a-InZnO (In:Zn = 2:1), O atom (bonded to 2 In and 2 Zn; 3.97 Å from the defect) at interstitial H (charge +1; as a hydroxyl; nearest metals Zn at 2.4 Å, In at 2.5 Å, In at 2.6 Å, In at 2.7 Å and Zn at 2.8 Å) / r2SCAN (remark: not checked against measurements; a learned potential made the glass; without the cell's charged background, about 0.2 eV higher per unit of positive charge; with the core hole its sign may differ) / O 1s BE shift (initial state only) vs. mean O BE of the defect-free film: -0.18 eV / initial-state O 1s core-level binding energy shift relative to the same atom in the defect-free structure: 0.06 eV
a-InGaO (In:Ga = 1:1), O atom (bonded to 3 Ga; 3.95 Å from the defect) at interstitial H (charge +1; as a hydroxyl; nearest metals Ga at 2.4 Å, Ga at 2.4 Å, In at 2.8 Å, In at 2.9 Å and Ga at 3.0 Å) / r2SCAN (remark: not checked against measurements; a learned potential made the glass; includes a lasting rearrangement of the glass; without the cell's charged background, about 0.2 eV higher per unit of positive charge; with the core hole its sign may differ) / O 1s BE shift (initial state only) vs. mean O BE of the defect-free film: -0.21 eV / initial-state O 1s core-level binding energy shift relative to the same atom in the defect-free structure: 0.15 eV
amorphous In-Ga-Zn oxide (In:Ga:Zn = 1:2:1), O atom (bonded to 1 In and 2 Ga; 3.71 Å from the defect) at an O vacancy (charge +2; the missing O was bonded to 1 In and 2 Ga; nearest metals Ga at 2.1 Å, Ga at 2.3 Å, In at 3.2 Å, In at 3.4 Å and Ga at 3.5 Å) / r2SCAN (remark: not checked against measurements; a learned potential made the glass; the structure isn't a minimum in HSE06; includes a lasting rearrangement of the glass; without the cell's charged background, about 0.2 eV higher per unit of positive charge; with the core hole its sign may differ) / O 1s BE shift (initial state only) vs. mean O BE of the defect-free film: 0.22 eV / initial-state O 1s core-level binding energy shift relative to the same atom in the defect-free structure: -0.26 eV
amorphous InGaZnO4 (cooled at 3 K/ps), O atom (bonded to 2 In and 2 Ga; 2.53 Å from the defect) at an O vacancy (charge +2; the missing O was bonded to 2 In and 1 Ga; nearest metals In at 2.0 Å, Ga at 2.1 Å, Ga at 2.5 Å, In at 2.7 Å and Ga at 3.3 Å) / r2SCAN (remark: not checked against measurements; a learned potential made the glass; without the cell's charged background, about 0.2 eV higher per unit of positive charge; with the core hole its sign may differ) / O 1s BE shift (initial state only) vs. mean O BE of the defect-free film: 0.53 eV / initial-state O 1s core-level binding energy shift relative to the same atom in the defect-free structure: -0.20 eV
a-InZnO (In:Zn = 1:1), O atom (bonded to 2 In and 2 Zn; 2.83 Å from the defect) at an O vacancy with one H 4.2 Å away (charge +1; as H on metal; the missing O was bonded to 3 In and 1 Zn; the metals nearest to the vacant site are In at 2.0 Å, In at 2.3 Å, In at 2.5 Å, Zn at 2.6 Å and Zn at 2.6 Å) / r2SCAN (remark: not checked against measurements; a learned potential made the glass; without the cell's charged background, about 0.2 eV higher per unit of positive charge; with the core hole its sign may differ) / O 1s BE shift (initial state only) vs. mean O BE of the defect-free film: 0.27 eV / initial-state O 1s core-level binding energy shift relative to the same atom in the defect-free structure: 0.04 eV
amorphous In-Ga-Zn oxide (In:Ga:Zn = 3:1:2), O atom (bonded to 3 In and 1 Ga; 3.61 Å from the defect) at interstitial H (charge -1; as a hydroxyl; nearest metals In at 2.5 Å, In at 2.6 Å, Zn at 2.6 Å, Zn at 2.7 Å and Zn at 2.7 Å) / r2SCAN (remark: not checked against measurements; a learned potential made the glass; metals trap two of the electrons, and in HSE06 such forms are almost never as stable as charge +1; includes a lasting rearrangement of the glass; without the cell's charged background, about 0.2 eV higher per unit of positive charge; with the core hole its sign may differ) / O 1s BE shift (initial state only) vs. mean O BE of the defect-free film: -0.50 eV / initial-state O 1s core-level binding energy shift relative to the same atom in the defect-free structure: -0.12 eV
amorphous In-Ga-Zn oxide (In:Ga:Zn = 1:3:6), O atom (neighbours Ga at 1.90 Å (which has 4 O), Zn at 1.99 Å (4 O), Zn at 2.07 Å (4 O), Zn at 2.10 Å (4 O); 2.2 Å from the defect) at an O vacancy (charge +2; the missing O was bonded to 2 Ga and 1 Zn; nearest metals Ga at 2.0 Å, Zn at 2.5 Å, Zn at 3.1 Å, Ga at 3.2 Å and Zn at 3.4 Å) / r2SCAN (remark: not checked against measurements; a learned potential made the glass; includes a lasting rearrangement of the glass; without the cell's charged background, about 0.2 eV higher per unit of positive charge; with the core hole its sign may differ) / O 1s BE shift (initial state only) vs. mean O BE of the defect-free film: 1.04 eV / initial-state O 1s core-level binding energy shift relative to the same atom in the defect-free structure: 1.49 eV
Ga2O3 in the amorphous state, O atom (bonded to 3 Ga; 3.57 Å from the defect) at interstitial H (charge +1; as a hydroxyl; nearest metals Ga at 2.3 Å, Ga at 2.4 Å, Ga at 2.7 Å, Ga at 2.7 Å and Ga at 3.0 Å) / r2SCAN (remark: not checked against measurements; a learned potential made the glass; without the cell's charged background, about 0.2 eV higher per unit of positive charge; with the core hole its sign may differ) / O 1s BE shift (initial state only) vs. mean O BE of the defect-free film: 0.66 eV / initial-state O 1s core-level binding energy shift relative to the same atom in the defect-free structure: 0.21 eV
amorphous oxide with a metal composition of In:Ga:Zn = 1:1:4, O atom (bonded to 1 In, 1 Ga and 1 Zn; to 1 In, 1 Ga and 2 Zn without the defect; 2.10 Å from the defect) at an O vacancy with one H 3.8 Å away (charge -1; as H on metal; the missing O was bonded to 1 In, 1 Ga and 2 Zn; the metals nearest to the vacant site are Zn at 1.6 Å, In at 1.6 Å, Zn at 2.1 Å, Zn at 2.4 Å and Ga at 2.9 Å) / r2SCAN (remark: not checked against measurements; a learned potential made the glass; it may ionize in a larger cell; metals trap two of the electrons, and in HSE06 such forms are almost never as stable as charge +1; without the cell's charged background, about 0.2 eV higher per unit of positive charge; with the core hole its sign may differ) / O 1s BE shift (initial state only) vs. mean O BE of the defect-free film: -0.40 eV / initial-state O 1s core-level binding energy shift relative to the same atom in the defect-free structure: -0.24 eV
a-InZnO (In:Zn = 1:2), O atom (neighbours In at 2.06 Å (which has 4 O), In at 2.15 Å (6 O), In at 2.29 Å (6 O); 2.64 Å from the defect) at interstitial H (charge -1; as H on metal; nearest metals Zn at 1.8 Å, In at 2.0 Å, In at 2.1 Å, Zn at 2.9 Å and Zn at 2.9 Å) / r2SCAN (remark: not checked against measurements; a learned potential made the glass; usually not the lowest form at this charge; includes a lasting rearrangement of the glass; without the cell's charged background, about 0.2 eV higher per unit of positive charge; with the core hole its sign may differ) / O 1s BE shift (initial state only) vs. mean O BE of the defect-free film: -0.57 eV / initial-state O 1s core-level binding energy shift relative to the same atom in the defect-free structure: -0.43 eV
amorphous In-Ga-Zn oxide (In:Ga:Zn = 1:4:1), O atom (bonded to 1 In and 2 Ga; 2.95 Å from the defect) at an O vacancy (charge +2; the missing O was bonded to 3 Ga; nearest metals Ga at 2.4 Å, Ga at 2.7 Å, Ga at 2.9 Å, Ga at 3.3 Å and Ga at 3.5 Å) / r2SCAN (remark: not checked against measurements; a learned potential made the glass; without the cell's charged background, about 0.2 eV higher per unit of positive charge; with the core hole its sign may differ) / O 1s BE shift (initial state only) vs. mean O BE of the defect-free film: -0.36 eV / initial-state O 1s core-level binding energy shift relative to the same atom in the defect-free structure: 0.05 eV
amorphous In-Ga-Zn oxide (In:Ga:Zn = 3:2:1), O atom (bonded to 1 In, 1 Ga and 1 Zn; 2.68 Å from the defect) at interstitial H (charge -1; as H on metal; nearest metals In at 1.9 Å, In at 1.9 Å, Zn at 2.3 Å, In at 2.7 Å and Ga at 3.3 Å) / r2SCAN (remark: not checked against measurements; a learned potential made the glass; usually not the lowest form at this charge; without the cell's charged background, about 0.2 eV higher per unit of positive charge; with the core hole its sign may differ) / O 1s BE shift (initial state only) vs. mean O BE of the defect-free film: -0.23 eV / initial-state O 1s core-level binding energy shift relative to the same atom in the defect-free structure: 0.00 eV
a-GaZnO (Ga:Zn = 1:2), O atom (bonded to 3 Zn; 3.93 Å from the defect) at interstitial H (charge -1; as a hydroxyl; nearest metals Zn at 2.3 Å, Zn at 2.4 Å, Zn at 2.4 Å, Zn at 2.7 Å and Ga at 2.9 Å) / r2SCAN (remark: not checked against measurements; a learned potential made the glass; it may ionize in a larger cell; metals trap two of the electrons, and in HSE06 such forms are almost never as stable as charge +1; includes a lasting rearrangement of the glass; without the cell's charged background, about 0.2 eV higher per unit of positive charge; with the core hole its sign may differ) / O 1s BE shift (initial state only) vs. mean O BE of the defect-free film: -0.22 eV / initial-state O 1s core-level binding energy shift relative to the same atom in the defect-free structure: 0.37 eV
amorphous In-Ga-Zn oxide (In:Ga:Zn = 5:1:6), O atom (bonded to 1 In, 1 Ga and 2 Zn; 3.16 Å from the defect) at an O vacancy holding one H (charge -1; as H on metal; the missing O was bonded to 1 In, 1 Ga and 2 Zn; nearest metals Ga at 1.5 Å, Zn at 1.9 Å, In at 2.0 Å, Zn at 2.7 Å and Zn at 2.8 Å) / r2SCAN (remark: not checked against measurements; a learned potential made the glass; it may ionize in a larger cell; metals trap two of the electrons, and in HSE06 such forms are almost never as stable as charge +1; without the cell's charged background, about 0.2 eV higher per unit of positive charge; with the core hole its sign may differ) / O 1s BE shift (initial state only) vs. mean O BE of the defect-free film: -0.33 eV / initial-state O 1s core-level binding energy shift relative to the same atom in the defect-free structure: -0.34 eV
amorphous In-Ga-Zn oxide (In:Ga:Zn = 4:1:1), O atom (bonded to 3 In; 2.80 Å from the defect) at an O vacancy (charge 0; the missing O was bonded to 4 In; nearest metals In at 2.0 Å, In at 2.1 Å, In at 2.5 Å, In at 2.7 Å and Ga at 3.4 Å) / r2SCAN (remark: not checked against measurements; a learned potential made the glass; with the core hole its sign may differ) / O 1s BE shift (initial state only) vs. mean O BE of the defect-free film: -0.16 eV / initial-state O 1s core-level binding energy shift relative to the same atom in the defect-free structure: 0.48 eV
amorphous In2O3, O atom (bonded to 4 In; 2.63 Å from the defect) at an O vacancy holding one H (charge +1; as H on metal; the missing O was bonded to 4 In; nearest metals In at 2.3 Å, In at 2.4 Å, In at 2.5 Å, In at 2.6 Å and In at 3.5 Å) / r2SCAN (remark: not checked against measurements; a learned potential made the glass; without the cell's charged background, about 0.2 eV higher per unit of positive charge; with the core hole its sign may differ) / O 1s BE shift (initial state only) vs. mean O BE of the defect-free film: 0.22 eV / initial-state O 1s core-level binding energy shift relative to the same atom in the defect-free structure: 0.38 eV
a-GaZnO (Ga:Zn = 5:1), O atom (bonded to 4 Ga; 3.54 Å from the defect) at an O vacancy holding one H (charge -1; as H on metal; the missing O was bonded to 2 Ga and 1 Zn; nearest metals Ga at 1.4 Å, Ga at 1.8 Å, Zn at 2.8 Å, Ga at 3.2 Å and Ga at 3.3 Å) / r2SCAN (remark: not checked against measurements; a learned potential made the glass; metals trap two of the electrons; without the cell's charged background, about 0.2 eV higher per unit of positive charge; with the core hole its sign may differ) / O 1s BE shift (initial state only) vs. mean O BE of the defect-free film: 0.23 eV / initial-state O 1s core-level binding energy shift relative to the same atom in the defect-free structure: 0.02 eV
amorphous oxide with a metal composition of In:Ga:Zn = 3:1:1, O atom (bonded to 3 In and 1 Ga; 3.02 Å from the defect) at interstitial H (charge -1; as a hydroxyl; nearest metals Ga at 2.5 Å, In at 2.6 Å, In at 2.6 Å, Ga at 2.6 Å and In at 3.1 Å) / r2SCAN (remark: not checked against measurements; a learned potential made the glass; metals trap two of the electrons, and in HSE06 such forms are almost never as stable as charge +1; without the cell's charged background, about 0.2 eV higher per unit of positive charge; with the core hole its sign may differ) / O 1s BE shift (initial state only) vs. mean O BE of the defect-free film: 0.57 eV / initial-state O 1s core-level binding energy shift relative to the same atom in the defect-free structure: -0.06 eV
amorphous oxide with a metal composition of In:Ga:Zn = 10:1:1, O atom (bonded to 3 In; 3.03 Å from the defect) at an O vacancy with one H 3.6 Å away (charge -1; as H on metal; the missing O was bonded to 3 In and 1 Zn; the metals nearest to the vacant site are In at 1.7 Å, In at 2.0 Å, In at 2.3 Å, In at 3.5 Å and In at 3.9 Å) / r2SCAN (remark: not checked against measurements; a learned potential made the glass; it may ionize in a larger cell; metals trap two of the electrons, and in HSE06 such forms are almost never as stable as charge +1; without the cell's charged background, about 0.2 eV higher per unit of positive charge; with the core hole its sign may differ) / O 1s BE shift (initial state only) vs. mean O BE of the defect-free film: -0.48 eV / initial-state O 1s core-level binding energy shift relative to the same atom in the defect-free structure: -0.04 eV
amorphous oxide with a metal composition of In:Ga:Zn = 2:1:3, O atom (neighbours Zn at 1.87 Å (which has 3 O), Zn at 1.98 Å (4 O), Zn at 2.04 Å (4 O), Zn at 2.07 Å (5 O); 2.93 Å from the defect) at an O vacancy (charge +2; the missing O was bonded to 2 Ga and 1 Zn; nearest metals Ga at 1.4 Å, Zn at 2.2 Å, Ga at 2.5 Å, Zn at 2.7 Å and Zn at 2.8 Å) / r2SCAN (remark: not checked against measurements; a learned potential made the glass; includes a lasting rearrangement of the glass; without the cell's charged background, about 0.2 eV higher per unit of positive charge; with the core hole its sign may differ) / O 1s BE shift (initial state only) vs. mean O BE of the defect-free film: 0.83 eV / initial-state O 1s core-level binding energy shift relative to the same atom in the defect-free structure: 0.81 eV
amorphous Ga-Zn oxide (Ga:Zn = 1:5), O atom (bonded to 1 Ga and 2 Zn; 3.42 Å from the defect) at an O vacancy with one H 2.8 Å away (charge -1; as H on metal; the missing O was bonded to 1 Ga and 2 Zn; the metals nearest to the vacant site are Zn at 1.5 Å, Ga at 1.6 Å, Zn at 1.9 Å, Zn at 3.2 Å and Zn at 3.5 Å) / r2SCAN (remark: not checked against measurements; a learned potential made the glass; metals trap two of the electrons, and in HSE06 such forms are almost never as stable as charge +1; without the cell's charged background, about 0.2 eV higher per unit of positive charge; with the core hole its sign may differ) / O 1s BE shift (initial state only) vs. mean O BE of the defect-free film: -0.65 eV / initial-state O 1s core-level binding energy shift relative to the same atom in the defect-free structure: -0.43 eV
amorphous Ga-Zn oxide (Ga:Zn = 1:1), O atom (bonded to 3 Ga; 3.40 Å from the defect) at an O vacancy (charge +2; the missing O was bonded to 3 Ga; nearest metals Ga at 1.8 Å, Ga at 2.2 Å, Ga at 2.5 Å, Zn at 2.9 Å and Zn at 3.8 Å) / r2SCAN (remark: not checked against measurements; a learned potential made the glass; includes a lasting rearrangement of the glass; without the cell's charged background, about 0.2 eV higher per unit of positive charge; with the core hole its sign may differ) / O 1s BE shift (initial state only) vs. mean O BE of the defect-free film: 0.55 eV / initial-state O 1s core-level binding energy shift relative to the same atom in the defect-free structure: -0.11 eV
a-GaZnO (Ga:Zn = 2:1), O atom (bonded to 2 Ga and 1 Zn; to 2 Ga without the defect; 3.54 Å from the defect) at interstitial H (charge -1; as H on metal; nearest metals Ga at 1.6 Å, Zn at 2.1 Å, Ga at 2.3 Å, Ga at 2.9 Å and Ga at 3.1 Å) / r2SCAN (remark: not checked against measurements; a learned potential made the glass; usually not the lowest form at this charge; includes a lasting rearrangement of the glass; without the cell's charged background, about 0.2 eV higher per unit of positive charge; with the core hole its sign may differ) / O 1s BE shift (initial state only) vs. mean O BE of the defect-free film: -0.64 eV / initial-state O 1s core-level binding energy shift relative to the same atom in the defect-free structure: 0.30 eV
amorphous oxide with a metal composition of In:Ga:Zn = 2:3:1, O atom (bonded to 2 Ga and 1 Zn; 3.21 Å from the defect) at an O vacancy holding two H (charge +2; as one H on metal and a hydroxyl; the missing O was bonded to 1 In, 2 Ga and 1 Zn; nearest metals Ga at 1.8 Å, Ga at 2.3 Å, In at 2.4 Å, Zn at 2.8 Å and Ga at 3.4 Å) / r2SCAN (remark: not checked against measurements; a learned potential made the glass; without the cell's charged background, about 0.2 eV higher per unit of positive charge; with the core hole its sign may differ) / O 1s BE shift (initial state only) vs. mean O BE of the defect-free film: 0.26 eV / initial-state O 1s core-level binding energy shift relative to the same atom in the defect-free structure: 0.35 eV
a-InGaO (In:Ga = 2:1), O atom (neighbours Ga at 1.91 Å (which has 4 O), Ga at 1.98 Å (5 O), In at 2.28 Å (6 O), In at 2.32 Å (6 O)), defect-free, melt-quenched sample 7 / r2SCAN (remark: not checked against measurements; a learned potential made the glass) / O 1s BE shift (initial state only) vs. mean O BE of the defect-free film: 0.69 eV
a-InGaO (In:Ga = 1:2), O atom (bonded to 1 In and 2 Ga; 3.23 Å from the defect) at an O vacancy with one H 2.3 Å away (charge -1; as H on metal; the missing O was bonded to 1 In and 3 Ga; the metals nearest to the vacant site are Ga at 1.6 Å, Ga at 1.7 Å, Ga at 2.3 Å, In at 2.7 Å and Ga at 3.3 Å) / r2SCAN (remark: not checked against measurements; a learned potential made the glass; metals trap two of the electrons, and in HSE06 such forms are almost never as stable as charge +1; without the cell's charged background, about 0.2 eV higher per unit of positive charge; with the core hole its sign may differ) / O 1s BE shift (initial state only) vs. mean O BE of the defect-free film: -0.20 eV / initial-state O 1s core-level binding energy shift relative to the same atom in the defect-free structure: -0.01 eV
amorphous oxide with a metal composition of In:Ga:Zn = 1:3:2, O atom (bonded to 2 Ga and 2 Zn; 3.48 Å from the defect) at interstitial H (charge -1; as a hydroxyl; nearest metals Zn at 2.4 Å, Ga at 2.4 Å, In at 2.7 Å, Zn at 2.8 Å and Zn at 2.8 Å) / r2SCAN (remark: not checked against measurements; a learned potential made the glass; metals trap two of the electrons, and in HSE06 such forms are almost never as stable as charge +1; without the cell's charged background, about 0.2 eV higher per unit of positive charge; with the core hole its sign may differ) / O 1s BE shift (initial state only) vs. mean O BE of the defect-free film: 0.46 eV / initial-state O 1s core-level binding energy shift relative to the same atom in the defect-free structure: 0.00 eV
amorphous In-Ga oxide (In:Ga = 3:1), O atom (bonded to 2 In and 1 Ga; 2.60 Å from the defect) at an O vacancy (charge +2; the missing O was bonded to 2 In and 2 Ga; nearest metals Ga at 2.2 Å, Ga at 2.3 Å, In at 2.3 Å, In at 2.4 Å and Ga at 3.6 Å) / r2SCAN (remark: not checked against measurements; a learned potential made the glass; without the cell's charged background, about 0.2 eV higher per unit of positive charge; with the core hole its sign may differ) / O 1s BE shift (initial state only) vs. mean O BE of the defect-free film: -0.05 eV / initial-state O 1s core-level binding energy shift relative to the same atom in the defect-free structure: 0.27 eV
amorphous In-Ga oxide (In:Ga = 1:5), O atom (bonded to 1 In and 2 Ga; 2.94 Å from the defect) at interstitial H (charge +1; as a hydroxyl; nearest metals Ga at 2.3 Å, Ga at 2.5 Å, In at 2.5 Å, Ga at 2.6 Å and Ga at 3.0 Å) / r2SCAN (remark: not checked against measurements; a learned potential made the glass; without the cell's charged background, about 0.2 eV higher per unit of positive charge; with the core hole its sign may differ) / O 1s BE shift (initial state only) vs. mean O BE of the defect-free film: -0.50 eV / initial-state O 1s core-level binding energy shift relative to the same atom in the defect-free structure: -0.05 eV
amorphous In-Zn oxide (In:Zn = 5:1), O atom (of a hydroxyl; neighbours In at 2.05 Å (which has 4 O), In at 2.18 Å (6 O); H at 0.978 Å; 0.98 Å from the defect) at interstitial H (charge -1; as a hydroxyl; nearest metals In at 2.7 Å, In at 2.7 Å, In at 2.9 Å, In at 3.3 Å and In at 3.3 Å) / r2SCAN (remark: not checked against measurements; a learned potential made the glass; metals trap two of the electrons, and in HSE06 such forms are almost never as stable as charge +1; includes a lasting rearrangement of the glass; without the cell's charged background, about 0.2 eV higher per unit of positive charge; with the core hole its sign may differ) / O 1s BE shift (initial state only) vs. mean O BE of the defect-free film: 0.74 eV / initial-state O 1s core-level binding energy shift relative to the same atom in the defect-free structure: 0.77 eV
amorphous oxide with a metal composition of In:Ga:Zn = 1:1:2, O atom (bonded to 1 In and 2 Zn; 3.07 Å from the defect) at an O vacancy (charge +2; the missing O was bonded to 2 In and 2 Zn; nearest metals Zn at 2.3 Å, In at 2.3 Å, In at 2.3 Å, Zn at 2.8 Å and Zn at 3.2 Å) / r2SCAN (remark: not checked against measurements; a learned potential made the glass; without the cell's charged background, about 0.2 eV higher per unit of positive charge; with the core hole its sign may differ) / O 1s BE shift (initial state only) vs. mean O BE of the defect-free film: -0.03 eV / initial-state O 1s core-level binding energy shift relative to the same atom in the defect-free structure: 0.46 eV